Simulation summary

trigonal tantalum hemicarbide (P-3m1, trigonal), Fe diffusion via vacancies, Ta-site substitutional–vacancy pair, vacancy also on the Ta site | DFT-r2SCAN | magnetic moment of Fe in the lowest-energy state 2.79 Bohr magnetons | ΔV_rel (ground state) -5.8 Å^3 | minimum Fe-C distance in the ground state 2.12 Å